Simulation summary

interstitial O near the interface of orthorhombic HfO2(100) on amorphous SiO2, 0.1 Å into the orthorhombic HfO2 from interface 1, bonded to 4 Hf at charge +1, bonded to 3 Hf at charge -2
functional: HSE06
remark: one site in one model; a metastable level; the defect moves or rebonds away from this site; its depth differs with its charge; this method missed its lab check; includes rebonding
vertical transition level εv(-1 → 0) above the orthorhombic HfO2 valence band maximum: 0.16 eV
ionic relaxation energy in charge state 0 after a vertical transition from charge state -1: 3.27 eV
configuration-coordinate difference ΔQ between the 0 and -1 charge states: 16.4 amu^½ Å